Nb2S (P4/nmm, No. 129) was studied in r2SCAN+D3(BJ), where its unit-cell edge length a equals 3.331 Å, its cell parameter along the c axis equals 9.140 Å, its mass density equals 7.133 g/cc and its mean nearest-neighbour distance equals 2.565 Å.
Within PBEsol, TaW2N3 (P63mc, No. 186) is found to have a lowest zone-center optical phonon frequency (negative if imaginary) of 20.89 1/cm.
Within r2SCAN, Cd3Zn3S2Se4 (P3m1, No. 156) (+0.8% strain applied along the [1-100] axis) is found to have a cell volume per atom of 25 Å³ per atom.
Within r2SCAN, Heusler FeCo2Ga ((001) biaxial strain, ε = +1.6%) is found to have a mass density of 8.739 g/cc, a mean nearest-neighbour distance of 2.468 Å, a shortest Co nearest-neighbour distance of 2.468 Å, a longest center-to-vertex distance in the Co coordination polyhedron of 2.468 Å and a strain along the (001) plane normal of -1.725 %.
ordered AlAs0.5Sb0.5 (P-4m2, No. 115) was studied in MS2, where its calculated minimum direct band gap equals 1.133 eV.
Within r2SCAN, NaGaIn2I6 (R-3, No. 148) is found to have a mass density of 4.543 g/cc, a mean nearest-neighbour distance of 2.976 Å, a unit-cell edge length a of 8.505 Å, a cell parameter along the c axis of 18.97 Å and a first-shell ⟨d⟩ at the I site of 2.811 Å.
ordered In0.25Al0.75As (P-43m, No. 215) (-0.8% strain applied along the [001] axis) was studied in r2SCAN, where its cell volume per atom equals 24 Å³ per atom.
Within PET-OMat-S (machine-learned potential), AlCo3Pt2 (P2/m) is found to have a cell volume per atom of 13 Å³ per atom.
Within SCAN, ε1-Cu3Ge (Pmmn) (+2% biaxial strain in the (010) plane) is found to have a DOS within ~0.2 eV of EF of 0.270 states/eV per atom.
SrWF6 (P312) was studied in PET-OMat-S (machine-learned potential), where its GH equals 10.59 GPa, its VRH Young's modulus equals 28.03 GPa, its second-order elastic constant C11 equals 29.25 GPa, its second-order elastic constant C12 equals 19.36 GPa, its second-order elastic constant C13 equals 27.38 GPa and its second-order elastic constant C33 equals 55.67 GPa.
Rb2TlCO3F (P21/m, No. 11) was studied in SG4, where its cell volume per atom equals 19 Å³ per atom.
Pb3Zn2S3Te2 (R3m) was studied in HSE06, where its cell volume per atom equals 27 Å³ per atom.
Within GW (G₀W₀@r2SCAN), Rb4AgH5 (R-3m) (on the lattice of Rb4KH5) is found to have a calculated E_gap of 2.5 eV.
Within PBEsol, ordered ZrCuGe0.5Si0.5P (P-4m2, No. 115) is found to have a lowest zone-center optical phonon frequency (negative if imaginary) of 104.8 1/cm, an e-ph resistivity at room temperature (I ∥ ab) of 12.50 uOhm cm, a c-axis ρe-ph at room temperature of 34.33 uOhm cm, an e-ph coupling constant of 0.129 and an electronic mean free path at room temperature of 23.74 nm.
Within PET-MAD-S 1.6+D3(BJ) (machine-learned potential), CdI2-type NiO2 is found to have a κl,avg (300 K) of 236.8 W/(m·K), a κ_lat ⊥ c at room temperature of 351.4 W/(m·K), a κL,c(300 K) of 7.561 W/(m·K) and a mean phonon thermal conductivity κph at room temperature, excluding phonon-isotope scattering of 282.1 W/(m·K).
TiGaSi (Cmcm) (at 3 GPa) was studied in HISS, where its DOS within ~0.2 eV of EF equals 0.296 states/eV per atom.
CuAl5 (Pmmm, No. 47) was studied in r2SCAN, where its DOS within ~0.2 eV of EF equals 0.332 states/eV per atom, its Drude ħω_p (rms average over x, y and z) equals 9.959 eV and its orientation-averaged ρλ product equals 6.438 10⁻¹⁶ Ω m².
Within PBEsol, Nb4ZnSnC2 (P-6m2, No. 187) is found to have a mass density of 8.091 g/cc, a mean nearest-neighbour distance of 2.351 Å, a unit-cell edge length a of 3.169 Å, a cell parameter along the c axis of 13.68 Å and an average Sn-site bond length (12 nearest neighbors) of 3.064 Å.
Within LDA, ordered Cd0.25Zn0.75Se0.25Te0.75 (Amm2, No. 38) ((010) biaxial strain, ε = -0.5%) is found to have a calculated E_gap of 0.9 eV.
Experiment gives SiC (3C, F-43m) at ambient pressure a smallest direct gap of 6.0 eV (298 K). SiC (P-6m2, No. 187) (pressurized to 1 GPa) was studied in HSE06, where its calculated minimum direct band gap equals 2.750 eV.
YCu2GeAs (I4mm) was studied in LDA (remark: doubtful: it includes the strain energy of another functional's geometry), where its formation energy per atom equals -0.5 eV/atom.
Within PET-OMAD-S (machine-learned potential), Sc3Cu2Zn3 (P-62m, No. 189) is found to have a GH of 33.99 GPa, a VRH Young's modulus of 90.02 GPa, a second-order elastic constant C11 of 130.5 GPa, a second-order elastic constant C12 of 60.51 GPa, a second-order elastic constant C13 of 73.65 GPa and a second-order elastic constant C33 of 96.65 GPa.
ordered RuNiGe0.5Si0.5 (P4mm, No. 99) was studied in LAK, where its magnetic moment equals 0.6 μB/atom.
Mg3Zn4O7 (R3m, No. 160) ((0001) biaxial strain, ε = +3%) was studied in r2SCAN, where its strain energy equals 16.95 meV atom⁻¹ and its direction-averaged in-plane stress σip (positive for tension) equals 7.460 GPa.